Relaxed structures from a DFT study of interstitial Zn at the Ga core of the Frank partial of vacancy type in GaAs (F-43m)

They can include metastable forms and reference structures, such as a clean host or a free molecule. Learned potentials proposed many of the starting structures, and made any amorphous part.

The defect in the dipole's cell (As308Ga308Zn, charge -1, net moment 1 μB), relaxed in r2SCAN:
617
Lattice="21.3215 -21.2769 -1.8854 20.0624 21.2769 1.9412 0 0 16.0337" pbc="T T T"
Ga 26.332 -1.225 -0.059
Ga 26.294 -11.042 0.034
As 26.294 -8.583 0.042
Ga 28.545 -7.62 0.013
As 33.077 -7.459 0.031
Ga 7.862 -6.633 0.042
As 28.516 -5.211 0.039
Ga 23.998 -4.538 0.046
As 7.909 -4.167 0.034
Ga 30.565 -3.893 0.044
As 35.289 -3.732 0.044
Ga 10.274 -3.611 -0.032
Ga 3.353 -2.957 0.03
As 24.073 -2.103 0.05
As 3.495 -0.473 0.043
As 37.717 -0.35 0.041
As 19.107 -18.337 0.084
Ga 21.495 -17.578 0.091
As 21.586 -15.115 0.071
Ga 23.945 -14.34 0.062
Ga 16.952 -14.092 0.073
As 23.973 -11.876 0.054
As 17.003 -11.629 0.069
Ga 19.35 -10.944 0.066
Ga 12.428 -10.396 0.073
As 19.379 -8.496 0.066
As 12.443 -7.945 0.087
Ga 21.701 -7.753 0.059
Ga 14.811 -7.386 0.06
Ga 35.277 -6.261 0.053
As 21.7 -5.308 0.061
As 14.842 -4.956 0.064
Ga 17.186 -4.325 0.075
Ga 37.644 -2.847 0.052
As 17.232 -1.907 0.102
Ga 19.542 -1.17 0.089
Ga 12.69 -0.596 0.097
Ga 14.951 2.113 0.221
As 12.596 1.737 0.87
Ga 9.479 7.566 1.803
As 7.365 6.179 1.942
As 14.093 7.645 1.925
As 9.538 10.026 1.886
Ga 11.69 11.328 1.916
Ga 27.465 -14.294 2.039
As 27.478 -11.789 2.046
Ga 29.688 -10.625 2.024
As 29.76 -8.161 2.041
Ga 25.143 -7.782 2.05
Ga 31.894 -6.808 2.04
Ga 27.367 -4.435 2.03
As 31.916 -4.287 2.031
As 4.499 -3.84 2.033
Ga 6.886 -3.17 2.043
Ga 34.071 -2.928 2.041
As 27.517 -2.004 1.984
As 7.158 -0.666 2.035
As 34.094 -0.294 2.026
Ga 4.81 0.312 2.026
Ga 38.953 0.459 2.046
Ga 31.935 1.026 1.984
Ga 25.301 1.942 2.037
As 4.971 2.814 2.009
As 32.167 3.507 1.989
Ga 7.382 3.604 2.015
Ga 34.553 4.049 2.009
As 25.304 4.352 2.023
Ga 27.648 4.922 2.012
Ga 20.823 5.303 2.034
As 34.656 6.533 2.005
As 27.723 7.358 1.998
As 20.844 7.743 1.998
Ga 30.098 7.876 1.993
Ga 23.157 8.48 1.998
Ga 16.333 8.58 1.968
As 30.121 10.329 1.992
As 23.186 10.923 1.983
As 16.308 11.024 1.951
Ga 25.525 11.606 1.985
Ga 18.611 11.866 1.966
As 25.56 14.053 1.976
As 18.637 14.323 1.955
Ga 20.976 15.104 1.966
As 21.044 17.564 1.958
As 22.68 -18.407 2.099
Ga 17.943 -17.483 2.088
As 25.122 -15.151 2.069
As 18.066 -15.004 2.078
Ga 20.428 -14.275 2.077
As 20.48 -11.813 2.07
As 13.548 -11.324 2.067
Ga 22.817 -11.05 2.061
Ga 15.901 -10.707 2.073
As 22.835 -8.594 2.061
As 15.923 -8.259 2.076
As 8.956 -7.566 2.051
Ga 18.27 -7.617 2.072
Ga 11.305 -6.96 2.062
As 25.115 -5.337 2.053
As 18.293 -5.181 2.078
As 11.321 -4.481 2.068
Ga 20.607 -4.45 2.072
Ga 13.729 -4.112 2.07
As 20.687 -2.014 2.076
As 13.7 -1.719 2.08
Ga 22.996 -1.249 2.076
Ga 16.074 -1.074 2.094
As 22.989 1.179 2.054
As 16.253 1.317 2.1
Ga 18.519 2.094 2.073
As 18.536 4.524 2.052
Ga 13.987 5.251 2.132
As 11.565 4.745 2.527
Zn 29.626 -1.627 3.035
As 12.743 1.495 3.389
As 10.853 6.877 3.678
Ga 12.901 8.267 3.909
As 12.9 10.699 3.921
As 15.151 14.249 3.944
As 17.501 17.601 3.948
As 19.967 20.877 3.946
As 12.447 -7.931 4.044
Ga 28.527 -7.553 4.038
As 33.088 -7.496 4.033
Ga 30.553 -3.861 4.005
As 35.278 -3.736 4.05
Ga 3.35 -2.96 4.028
As 3.494 -0.477 4.001
As 37.711 -0.348 4.05
Ga 1.159 0.397 3.994
As 30.562 0.543 3.98
Ga 35.366 0.53 4.037
As 26.393 1.123 4.049
Ga 15.035 2.114 4.034
As 8.556 2.61 4.046
As 35.622 3.064 4.022
Ga 3.752 3.648 3.994
As 28.741 4.106 4.033
As 21.916 4.451 4.043
Ga 31.122 4.51 4.005
Ga 24.223 5.187 4.044
As 31.209 6.961 4
Ga 33.577 7.495 4.011
As 24.271 7.618 4.001
As 17.436 7.779 3.993
Ga 26.608 8.278 3.98
Ga 19.731 8.586 4.002
As 26.64 10.711 3.982
As 19.746 11.034 3.978
Ga 29.013 11.255 3.994
Ga 15.133 11.768 3.954
Ga 22.072 11.796 3.984
As 22.117 14.252 3.973
Ga 24.469 14.967 3.982
Ga 17.466 15.131 3.956
Ga 19.87 18.401 3.956
As 19.109 -18.338 4.096
Ga 21.498 -17.58 4.104
As 21.586 -15.116 4.085
Ga 23.945 -14.341 4.077
Ga 16.959 -14.085 4.079
As 23.969 -11.873 4.068
As 17.009 -11.624 4.075
Ga 26.286 -11.033 4.051
Ga 19.355 -10.94 4.075
Ga 12.436 -10.382 4.056
As 26.294 -8.567 4.057
As 19.384 -8.492 4.075
Ga 21.707 -7.751 4.069
Ga 14.812 -7.364 4.086
Ga 7.859 -6.639 4.058
Ga 35.274 -6.268 4.056
As 21.71 -5.307 4.074
As 28.485 -5.141 4.058
As 14.836 -4.929 4.098
Ga 24.008 -4.533 4.069
Ga 17.187 -4.32 4.084
As 7.899 -4.173 4.064
Ga 37.636 -2.846 4.063
As 24.107 -2.102 4.085
As 17.246 -1.903 4.076
Ga 26.396 -1.265 4.092
Ga 19.561 -1.166 4.072
Ga 12.697 -0.789 4.137
Ga 8.239 0.108 4.149
As 19.563 1.265 4.101
Ga 21.864 2.016 4.062
As 15.166 4.506 4.096
Ga 17.427 5.346 4.053
Ga 10.267 -3.644 4.173
Ga 11.033 3.096 4.251
As 10.344 -1.23 4.814
Ga 28.599 1.812 4.799
Ga 30.526 -1.692 5.345
Ga 9.561 7.328 5.797
As 9.6 9.877 5.842
As 7.35 6.143 5.906
As 13.996 7.525 5.947
Ga 11.694 11.291 5.919
As 27.488 -11.809 6.044
Ga 29.713 -10.675 5.966
As 29.762 -8.2 6.017
Ga 31.9 -6.867 6.037
As 31.892 -4.379 6.043
As 4.465 -3.853 6.04
As 34.116 -0.324 6.036
Ga 4.664 0.333 6.028
Ga 31.98 1.012 6.035
Ga 25.232 1.902 6.049
As 4.952 2.817 5.998
As 32.18 3.515 6.004
Ga 7.377 3.597 6.02
Ga 34.557 4.067 6.023
As 25.346 4.335 6.028
Ga 27.672 5.066 6.01
Ga 20.807 5.291 6.048
As 34.664 6.545 6.02
As 27.709 7.463 6.002
As 20.856 7.734 6.001
Ga 30.103 7.896 6.005
Ga 16.247 8.516 5.988
Ga 23.167 8.479 6.003
As 30.131 10.346 6.002
As 23.187 10.92 5.989
As 16.283 10.98 5.967
Ga 25.53 11.586 5.993
Ga 18.589 11.844 5.978
As 25.561 14.037 5.989
As 18.625 14.308 5.965
Ga 20.967 15.097 5.972
As 21.039 17.559 5.962
As 22.691 -18.406 6.112
Ga 17.939 -17.481 6.096
As 25.139 -15.152 6.079
As 18.065 -15 6.087
Ga 20.426 -14.272 6.086
Ga 27.498 -14.317 6.053
As 20.482 -11.808 6.08
As 13.539 -11.301 6.075
Ga 22.818 -11.041 6.072
Ga 15.901 -10.719 6.079
As 22.842 -8.583 6.073
As 15.926 -8.276 6.079
Ga 25.151 -7.761 6.064
As 8.971 -7.572 6.062
Ga 18.27 -7.621 6.08
Ga 11.355 -7.087 6.076
As 25.143 -5.312 6.074
As 18.29 -5.188 6.085
As 11.406 -4.662 6.084
Ga 20.603 -4.455 6.08
Ga 27.393 -4.369 6.087
Ga 13.741 -4.007 6.104
Ga 6.832 -3.17 6.059
Ga 34.047 -2.975 6.054
As 20.663 -2.022 6.086
As 27.696 -1.957 6.099
As 13.849 -1.565 6.145
Ga 22.979 -1.264 6.092
Ga 16.198 -1.032 6.095
As 6.916 -0.647 6.081
Ga 38.961 0.457 6.056
As 22.948 1.166 6.063
As 16.055 1.37 6.139
Ga 18.386 2.109 6.088
As 18.507 4.535 6.077
Ga 13.891 5.076 6.082
As 12.104 3.437 6.39
As 10.37 -1.185 7.344
Ga 28.597 1.843 7.275
Ga 29.947 -1.65 7.718
As 10.708 6.874 7.854
Ga 12.827 8.208 7.941
As 12.88 10.665 7.938
Ga 28.544 -7.6 8.043
Ga 10.274 -3.612 7.984
Ga 3.352 -2.957 8.046
Ga 8.311 0.211 7.971
Ga 1.161 0.398 8.033
Ga 35.358 0.527 8.049
As 30.581 0.626 8.042
As 8.59 2.821 8.041
As 35.62 3.062 8.028
Ga 3.772 3.647 8.005
As 28.74 4.141 7.998
As 21.923 4.45 8.046
Ga 31.127 4.517 8.01
Ga 24.227 5.188 8.015
As 31.211 6.968 8.013
Ga 33.575 7.513 8.02
As 24.269 7.619 8.012
As 17.446 7.779 7.988
Ga 26.607 8.274 8.027
Ga 19.738 8.582 7.995
As 26.637 10.706 8.008
As 19.747 11.031 7.982
Ga 29.008 11.253 8.007
Ga 15.108 11.762 7.96
Ga 22.071 11.791 7.989
As 15.143 14.249 7.953
As 22.108 14.245 7.979
Ga 24.457 14.957 7.986
Ga 17.461 15.132 7.964
As 17.503 17.604 7.955
Ga 19.876 18.405 7.965
As 19.992 20.882 7.955
As 19.107 -18.337 8.101
Ga 21.495 -17.577 8.107
As 21.586 -15.114 8.089
Ga 23.946 -14.338 8.08
Ga 16.955 -14.087 8.091
As 23.974 -11.873 8.072
As 17.007 -11.624 8.087
Ga 26.295 -11.037 8.054
Ga 19.353 -10.94 8.084
Ga 12.429 -10.394 8.092
As 26.297 -8.577 8.062
As 19.383 -8.491 8.084
As 12.445 -7.943 8.105
Ga 21.706 -7.747 8.078
As 33.083 -7.483 8.059
Ga 14.813 -7.384 8.078
Ga 7.862 -6.634 8.059
Ga 35.272 -6.266 8.071
As 21.712 -5.302 8.083
As 28.499 -5.188 8.08
As 14.844 -4.955 8.081
Ga 24.01 -4.522 8.08
Ga 17.189 -4.324 8.091
As 7.91 -4.167 8.051
Ga 30.578 -3.934 8.093
As 35.276 -3.735 8.064
Ga 37.633 -2.846 8.068
As 24.123 -2.091 8.098
As 17.239 -1.906 8.114
Ga 19.552 -1.171 8.097
Ga 26.416 -1.24 8.071
Ga 12.69 -0.595 8.112
As 3.494 -0.473 8.059
As 37.706 -0.348 8.059
As 26.4 1.146 8.05
As 19.567 1.26 8.061
Ga 21.865 2.015 8.066
Ga 10.7 4.376 8.146
As 15.109 4.519 8.123
Ga 17.383 5.348 8.085
Ga 14.951 2.116 8.236
As 12.596 1.738 8.885
Ga 9.478 7.565 9.818
As 14.09 7.65 9.944
As 9.537 10.023 9.899
Ga 11.694 11.313 9.941
Ga 29.69 -10.627 10.038
As 4.499 -3.84 10.049
Ga 4.81 0.312 10.042
As 4.971 2.814 10.025
As 32.173 3.525 10.03
Ga 7.382 3.603 10.032
Ga 34.557 4.058 10.032
As 25.301 4.362 10.041
Ga 27.645 4.931 10.027
Ga 20.823 5.304 10.047
As 7.365 6.178 9.958
As 34.66 6.54 10.024
As 27.723 7.365 10.016
As 20.844 7.743 10.012
Ga 30.099 7.879 10.02
Ga 23.157 8.481 10.012
Ga 16.332 8.581 9.985
As 30.123 10.331 10.013
As 23.186 10.924 9.998
As 16.306 11.025 9.968
Ga 25.525 11.605 10.002
Ga 18.61 11.866 9.982
As 25.56 14.052 9.993
As 18.635 14.323 9.971
Ga 20.975 15.104 9.982
As 21.043 17.564 9.973
As 22.68 -18.407 10.115
Ga 17.942 -17.484 10.105
As 25.122 -15.151 10.086
As 18.066 -15.005 10.094
Ga 20.428 -14.274 10.095
Ga 27.466 -14.295 10.055
As 20.482 -11.811 10.087
As 27.479 -11.791 10.063
As 13.546 -11.328 10.085
Ga 22.819 -11.045 10.078
Ga 15.9 -10.71 10.09
As 22.841 -8.588 10.08
As 15.922 -8.261 10.093
As 29.765 -8.167 10.059
Ga 25.15 -7.768 10.07
As 8.955 -7.564 10.069
Ga 18.269 -7.618 10.089
Ga 11.305 -6.96 10.079
Ga 31.903 -6.812 10.065
As 25.138 -5.319 10.081
As 18.291 -5.183 10.095
As 11.32 -4.481 10.084
Ga 20.605 -4.451 10.088
Ga 27.39 -4.383 10.097
As 31.915 -4.308 10.084
Ga 13.728 -4.111 10.086
Ga 6.886 -3.17 10.059
Ga 34.057 -2.936 10.066
As 20.677 -2.014 10.093
As 27.641 -1.961 10.127
As 13.698 -1.718 10.093
Ga 22.982 -1.249 10.089
Ga 16.072 -1.073 10.103
As 7.158 -0.666 10.051
As 34.074 -0.291 10.05
Ga 38.951 0.459 10.061
Ga 31.914 1.052 10.057
As 22.987 1.18 10.073
As 16.252 1.318 10.114
Ga 25.297 1.954 10.059
Ga 18.519 2.095 10.085
As 18.535 4.525 10.066
Ga 13.986 5.255 10.15
As 11.565 4.746 10.545
As 12.743 1.495 11.404
As 10.852 6.878 11.695
Ga 29.557 -1.693 11.789
Ga 12.901 8.267 11.934
Ga 3.35 -2.96 12.044
Ga 26.31 -1.254 12.043
As 3.494 -0.477 12.017
Ga 1.16 0.397 12.009
As 30.534 0.506 12.017
Ga 35.369 0.524 12.043
Ga 15.035 2.114 12.049
As 35.623 3.057 12.038
Ga 3.752 3.647 12.011
As 28.732 4.113 12.048
Ga 31.117 4.498 12.044
As 31.207 6.952 12.028
Ga 33.573 7.491 12.031
As 24.269 7.626 12.017
As 17.436 7.779 12.009
Ga 26.608 8.278 12
Ga 19.731 8.585 12.018
As 12.899 10.699 11.951
As 26.64 10.711 12.001
As 19.746 11.034 11.994
Ga 29.012 11.257 12.013
Ga 15.132 11.768 11.973
Ga 22.072 11.795 12
As 15.15 14.248 11.962
As 22.117 14.251 11.989
Ga 24.469 14.966 11.999
Ga 17.465 15.13 11.973
As 17.499 17.601 11.961
Ga 19.869 18.4 11.971
As 19.966 20.877 11.961
As 19.111 -18.339 12.112
Ga 21.499 -17.581 12.12
As 21.585 -15.117 12.101
Ga 23.944 -14.344 12.094
Ga 16.945 -14.102 12.096
As 23.967 -11.877 12.085
As 17.001 -11.637 12.091
Ga 26.283 -11.041 12.068
Ga 19.348 -10.948 12.091
Ga 12.434 -10.385 12.074
As 26.288 -8.58 12.074
As 19.378 -8.499 12.091
As 12.445 -7.933 12.06
Ga 21.7 -7.756 12.085
Ga 28.523 -7.584 12.056
As 33.087 -7.48 12.067
Ga 14.81 -7.366 12.103
Ga 7.858 -6.637 12.075
Ga 35.279 -6.264 12.076
As 21.701 -5.313 12.092
As 28.514 -5.188 12.082
As 14.833 -4.931 12.114
Ga 23.999 -4.541 12.085
Ga 17.182 -4.322 12.099
As 7.899 -4.172 12.081
Ga 30.561 -3.859 12.071
As 35.287 -3.734 12.067
Ga 37.641 -2.847 12.078
As 24.05 -2.109 12.119
As 17.232 -1.904 12.089
Ga 19.542 -1.163 12.082
As 37.715 -0.349 12.066
As 26.378 1.134 12.075
As 19.557 1.267 12.116
Ga 21.856 2.021 12.075
As 8.556 2.61 12.063
As 15.166 4.506 12.112
As 21.912 4.455 12.059
Ga 24.217 5.197 12.058
Ga 17.427 5.345 12.069
Ga 10.266 -3.644 12.19
Ga 12.698 -0.788 12.153
Ga 8.239 0.108 12.166
Ga 11.034 3.097 12.268
As 10.344 -1.23 12.831
Ga 28.602 1.815 12.792
Ga 9.561 7.327 13.814
As 7.351 6.143 13.923
As 9.603 9.876 13.858
Ga 11.691 11.301 13.95
Ga 29.723 -10.675 13.983
As 29.781 -8.197 14.03
As 27.726 -1.95 14.048
Ga 4.664 0.333 14.045
Ga 31.937 0.879 14.018
As 4.953 2.817 14.015
As 32.155 3.42 14.022
Ga 7.378 3.597 14.037
Ga 34.528 4.031 14.038
As 25.336 4.348 14.045
Ga 27.667 5.059 14.031
As 34.649 6.518 14.036
As 13.998 7.521 13.968
As 27.708 7.457 14.023
As 20.855 7.735 14.019
Ga 30.101 7.896 14.024
Ga 16.248 8.515 14.006
Ga 23.166 8.481 14.021
As 30.129 10.346 14.02
As 23.186 10.922 14.006
As 16.284 10.979 13.984
Ga 25.529 11.586 14.011
Ga 18.59 11.844 13.994
As 25.56 14.038 14.006
As 18.626 14.308 13.981
Ga 20.967 15.096 13.989
As 21.04 17.559 13.977
As 22.692 -18.405 14.129
Ga 17.941 -17.483 14.111
As 25.14 -15.152 14.095
As 18.062 -15.004 14.103
Ga 20.424 -14.273 14.102
Ga 27.5 -14.316 14.069
As 20.48 -11.81 14.096
As 27.493 -11.808 14.06
As 13.535 -11.31 14.091
Ga 22.816 -11.042 14.088
Ga 15.896 -10.725 14.095
As 22.841 -8.584 14.088
As 15.921 -8.283 14.095
Ga 25.151 -7.761 14.078
As 8.969 -7.571 14.078
Ga 18.264 -7.626 14.096
Ga 11.354 -7.087 14.092
Ga 31.896 -6.791 14.055
As 25.149 -5.31 14.083
As 18.28 -5.192 14.101
As 11.405 -4.663 14.101
Ga 20.591 -4.459 14.093
Ga 27.409 -4.381 14.082
As 31.898 -4.274 14.065
Ga 13.739 -4.008 14.121
As 4.465 -3.853 14.057
Ga 6.832 -3.169 14.077
Ga 34.075 -2.947 14.069
As 20.622 -2.024 14.102
Ga 22.921 -1.254 14.102
Ga 16.195 -1.032 14.113
As 6.917 -0.647 14.098
As 34.132 -0.327 14.053
Ga 38.966 0.456 14.07
As 22.935 1.173 14.08
Ga 25.215 1.921 14.061
Ga 18.384 2.11 14.105
As 18.507 4.536 14.094
Ga 13.893 5.073 14.101
Ga 20.806 5.293 14.065
As 13.847 -1.566 14.162
As 16.053 1.369 14.155
As 12.104 3.436 14.407
Ga 28.608 1.827 15.266
As 10.37 -1.185 15.362
Ga 29.593 -1.705 15.808
As 10.707 6.875 15.872
Ga 8.311 0.211 15.988
As 30.544 0.505 16.024
As 26.397 1.155 16.046
As 35.622 3.056 16.042
Ga 3.773 3.647 16.022
As 28.735 4.119 16.017
Ga 31.121 4.492 16.005
Ga 24.225 5.191 16.037
As 31.208 6.949 16.022
Ga 33.569 7.503 16.033
As 24.267 7.621 16.032
As 17.447 7.778 16.006
Ga 12.827 8.207 15.96
Ga 26.606 8.272 16.045
Ga 19.739 8.582 16.013
As 12.883 10.664 15.958
As 26.636 10.705 16.026
As 19.748 11.031 16
Ga 29.006 11.255 16.023
Ga 15.111 11.762 15.977
Ga 22.071 11.792 16.007
As 15.146 14.249 15.971
As 22.108 14.246 15.997
Ga 24.457 14.958 16.003
Ga 17.464 15.132 15.981
As 17.508 17.603 15.97
Ga 19.88 18.404 15.981
As 19.996 20.881 15.971
Ga 1.162 0.398 16.051
Ga 35.374 0.526 16.059
As 19.563 1.26 16.081
Ga 21.859 2.019 16.085
As 8.59 2.821 16.058
As 15.111 4.516 16.141
As 21.92 4.452 16.065
Ga 17.384 5.347 16.103
Ga 10.699 4.376 16.163
